r2SCAN with HSE06 band edges predicts that Ptᵢ in rhombohedral LaAlO₃ (space group #167) (remark: a lower state may be missing; such peaks were too low in GaN) has a luminescence band maximum for radiative capture of a hole by the defect with charge 0 of 1.19 eV.

PBE0-D3(BJ) gives the gas-phase reaction Mo(NEtMe)4 → Mo(NHMe)(NEtMe)3 + C2H4 (remark: not checked against measurements) a ΔH_rxn at 298 K of 102.2 kJ mol⁻¹ and an entropy of reaction at 298 K and 1 bar of 182 J/(mol K).

PBE0-D3(BJ) gives the gas-phase reaction HfCl(OiPr)3 → HfCl(OiPr)2 + OiPr an initial-state Hf-O bond length for the ligand that is lost of 1.899 Å, a cumulative Wiberg-Mayer bond order of the leaving ligand to the remaining fragment of 1.03, a relaxed bond force constant k_relaxed for the bond that dissociates of 416 N/m, a net Bader charge on the leaving group in the reactant of -0.64 e and an unrelaxed electronic dissociation energy of 528 kJ mol⁻¹.

DFT (PBEsol) predicts that Laves phase CsBi₂ (r2SCAN structure) (remark: without dispersion, so weakly bound layers or chains may lie too far apart) has a Sharvin conductance per unit area through the (001) plane of 0.472 ×10¹⁵ S/m², a Sharvin conductance per unit area through the (110) plane of 0.479 ×10¹⁵ S/m² and a Sharvin conductance per unit area through the (111) plane of 0.430 ×10¹⁵ S/m².

r2SCAN meta-GGA gives H at the Cu(111)/Ru(0001) coincidence interface (one solute atom per 0.72 nm², matched at 13:12 surface cells, rotated by 16.1°, Ru strained by -2.7% and -2.7%) (remark: not checked against measurements; an idealized interface, with no sites tried inside the Ru; the conductor would break within itself first) a free-surface segregation energy from an interstitial site in bulk Cu (negative if bound) (solute on the Ru fracture surface) of -1.03 eV.

r2SCAN meta-GGA gives an O atom (bonded to 2 In and 2 Zn; 3.25 Å from the defect) at interstitial H (charge -1; as H on metal; nearest metals Zn at 1.6 Å, In at 1.9 Å, In at 2.4 Å, In at 3.1 Å and In at 3.2 Å) in amorphous In-Ga-Zn-O (In:Ga:Zn = 4:2:3) (remark: such values missed their lab check; a learned potential made the glass; usually not the lowest form at this charge; includes a lasting rearrangement of the glass) a C_Q(¹⁷O) of 2.94 MHz and an asymmetry parameter of the nuclear quadrupole interaction of 0.40.

PBEsol on rescaled r2SCAN geometries predicts that Hᵢ in Ti₂AlC (space group #194) (another low site, H next to 3 Ti and 3 Al and 1 C, 2.07 Å from the nearest ideal Ti site) (remark: not checked against measurements) has an energy above the r2SCAN ground-state configuration (H coordinated by 1 Al and 3 Ti, ZPE not included) of 0.10 eV.

ωB97M-V//ωB97X-D3(BJ) gives the gas-phase DEA reaction WH₂Cl₄ + e⁻ → WHCl₄⁻ + H (remark: not checked against measurements) a thermodynamic energy threshold E_thr at 0 K of -1.36 eV.

r2SCAN+rVV10 gives H2O adsorbed on bare amorphous InGaZnO4 (coverage 0.86 per nm², intact) (remark: not checked against measurements; one small patch, and a learned potential made the glass; at best metastable, as a reacted form is lower in r2SCAN+rVV10) an adsorption energy (negative if bound) of -1.45 eV.

transition-state theory on r2SCAN+rVV10 gives the reaction N-H* + HfCp(NMe2)3 → N-Hf(C5H5)(NMe2)2* + HNMe2 (HfCp(NMe2)3 = (cyclopentadienyl)tris(dimethylamido)hafnium) at a full inhibitor layer of 1,2,4-triazole (bound by triazole + NH2* → C2H2N3* + NH3; 3.4 per nm²), less one molecule per cell, on amorphous Si3N4 with 4.3 NH2 and 4.3 NH per nm² (1.16 nm² cell, gas at 10 Pa) (remark: not checked against measurements; a lower path may exist; an unconfirmed saddle; its edge-sharing tetrahedra may be unusually reactive; one patch of a glass that a learned potential made; the slab has a lower form; with estimated vibrations) an Arrhenius activation energy of the reaction from the adsorbed state at 250 °C of 1.47 eV, a log10 of the attempt frequency for reaction from the adsorbed state in s⁻¹ at 250 °C of 9.6, a log10 of the first-order rate constant for reaction of the adsorbed species, in s⁻¹, at 250 °C of -4.5, a log kb (base 10, backward reaction, s⁻¹) at 250 °C of 10.9 and a base-10 logarithm of the reactive sticking coefficient, 250 °C of -13.6.

r2SCAN meta-GGA predicts that a Hf atom (bonded to 6 O at 2.07 to 2.21 Å and 1 W at 3.67 Å; 2.5 Å into the orthorhombic Hf0.5Zr0.5O2 from the electrode's outer plane that the polarization points towards) in a stack of orthorhombic Hf0.5Zr0.5O2 between W(001) electrodes (remark: one small model of the interface) has a q_Bader(Hf) in the ground state of 2.59 e and an electron gain on the core-hole atom in bands within about 1 eV of the Fermi level of 0.65.

r2SCAN+rVV10 on rev-vdW-DF2 geometries predicts that an ordered monolayer of the aminosilane C15H35NSi (O-H* + R-SiMe2(NMe2) → O-SiMe2R* + HNMe2, R = undecyl) on hydroxylated α-Al₂O₃(0001) surface with 15.3 bridging OH groups per nm² (2.04 molecules per nm², 2 per cell) (remark: this kind of calculation missed its lab check; such changes were mostly too negative) has a surface-dipole contribution to the work function change on coating (vacuum-level step, no band bending) of 0.31 eV.

ωB97M-V//r2SCAN+rVV10 gives the etch reaction InF3(s) + 3 H2(g) → InH3(g) + 3 HF(g) of InF₃ (bulk) (space group R-3c) (remark: only r2SCAN+rVV10 has a lab check's verdict) an overall reaction energy per removed atom of 4.48 eV.

DD-PBE0 predicts that one F atom replacing one O atom in amorphous In-Ga-Zn oxide (In:Ga:Zn atomic ratio 1:1:2) (at an O site originally bonded to Ga at 1.82 Å, Zn at 1.96 Å, Zn at 1.97 Å, Fermi level at the conduction band minimum, against ½F2 and ½O2) (remark: a learned potential made the glass; not checked against measurements; one site in one model) has a defect formation energy E^f[X^q] for q = +1 of -0.25 eV and a defect formation energy E^f[X^q] for q = -1 of 0.93 eV.

HSE06 (partly with r2SCAN force constants) + T-matrix and Boltzmann transport predicts that Mn_Si in 3C-SiC (charge +1, 2 unpaired electrons, no free-carrier scattering, 1e20 defects/cm³) (remark: the same calculation in r2SCAN missed its lab check on dopants that give free carriers; the defect's scattering is probably a little low; leaves out scattering by the defect's spin or reorientation; from a small supercell, whose images affect the defect strongly) has an avg. phonon-defect relaxation rate 1/τ_def (f = 2 THz) of 0.15 ns⁻¹, an avg. phonon-defect relaxation rate 1/τ_def (f = 3 THz) of 0.88 ns⁻¹, an avg. phonon-defect relaxation rate 1/τ_def (f = 4 THz) of 3.8 ns⁻¹, an avg. phonon-defect relaxation rate 1/τ_def (f = 6 THz) of 110 ns⁻¹, an avg. phonon-defect relaxation rate 1/τ_def (f = 8 THz) of 120 ns⁻¹ and an avg. phonon-defect relaxation rate 1/τ_def (f = 12 THz) of 71 ns⁻¹.

r2SCAN meta-GGA predicts that the γ-line for a rigid shift of 1/2[11̄0] on the (111) plane of CdTe (space group #216) (in the shuffle set, under 2% tensile biaxial strain in the plane) (remark: not checked against measurements) has an unstable stacking-fault energy, also relaxed sideways of 436 mJ/m² and a fractional slip displacement at the energy maximum, with lateral as well as normal relaxation of 0.5.

PBE0-D3(BJ) predicts that the gas-phase reaction CoCl2(thf) → CoCl2 + THF (thf: tetrahydrofuran) has an initial-state Co-O bond length for the ligand that is lost of 2.006 Å, a cumulative Wiberg-Mayer bond order of the leaving ligand to the remaining fragment of 0.24, a relaxed bond force constant k_relaxed for the bond that dissociates of 107 N/m, a net Bader charge on the leaving group in the reactant of 0.09 e and an unrelaxed electronic dissociation energy of 119 kJ mol⁻¹.

rev-vdW-DF2 gives SiO on Ru(0001) (remark: this method missed its lab check) an adsorption energy E_ads (negative = bound) of -2.79 eV and a formation energy relative to H₂O(g), SiH₄(g) and H₂(g) of -1.48 eV.

ωB97M-V/SMD//B3LYP-D4 with no outer waters predicts that aqueous [Mg(C6H5O7)(H2O)3]⁻ (octahedral, singlet, ligand bound by 1 alcohol OH and 2 carboxyl O, protonated at coordinated alcohol O; ligand, in any protonation state: citrate) has a net atomic charge of magnesium from intrinsic atomic orbitals of 1.65 e, an intrinsic atomic orbital charge on the citrate ligand of -2.80 e, an average intrinsic atomic orbital (IAO) charge per coordinated water molecule of 0.05 e and a most positive H atomic charge (IAO) of 0.435 e.

optB88-vdW//r2SCAN+rVV10 predicts that Mo(CO)6 adsorbed on a full inhibitor layer of octylphosphonic acid (bound by OctPO3H2 → PC8H18O3* + ½ H2; 5.4 per nm²), less one molecule per cell, on bare W(110) surface (1.48 nm² cell) (remark: not checked against measurements; includes a rearrangement of the surface; the reference layer relaxed to a lower form) has an adsorption energy for molecular (undissociated) adsorption, negative if favorable of -0.71 eV.

HSE06 hybrid DFT predicts that Se_O in ZnO (charge +1, spin 1/2, about C1 symmetry, nucleus: O with 4 Zn at 1.92 to 2.00 Å, 3.28 Å from the atom with the most spin) has a ¹⁷O CQ of -1.18 MHz, a nuclear quadrupole coupling asymmetry η of 0.28, a spin density integrated over the atom's Voronoi cell of 0.037 electrons, an integrated s spin density inside the atomic PAW sphere of 0.001 electrons and a site-projected net spin of p character (PAW sphere) of 0.034 electrons.

r2SCAN meta-GGA predicts that Au in solid solution in Ti₂N (space group #136) (rich limits set by the pure elements or spontaneous vacancies, ignoring other compounds) (remark: this method missed its lab check; this route is in doubt) has an equilibrium activation energy Q for diffusion via Ti vacancies in the Ti-rich limit, measured from its lowest-energy site of 4.94 eV and a N-rich equilibrium activation enthalpy of diffusion via V_Ti, with its most stable site as the zero of energy of 2.48 eV.

r2SCAN meta-GGA gives B on O's site in rutile GeO2 (space group P42/mnm) a B site-projected magnetic moment inside the PAW augmentation sphere, defect charge +4 of 0.00 μB and a B site-projected magnetic moment inside the PAW augmentation sphere, defect charge +2 of 0.05 μB.

RPBE ΔSCF on r2SCAN+rVV10 geometries predicts that a surface Mo atom (bonded to H and 10 Mo; level with the adsorbate-free surface's top heavy atom; one of 4 alike) beside reacted SiH2I2 (split into Si (on Mo), 2 × H (on Mo) and 2 × I (on Mo)) on pristine Mo(110) (coverage 0.89 per nm²) (remark: its lab check passed, but had no case like this; other products may be lower) has a Mo 3d5/2 core-level binding energy (CLBE, Fermi-level reference, aligned to one measured peak) of 227.73 eV and a ΔEB(Mo 3d5/2) relative to the substrate line of -0.17 eV.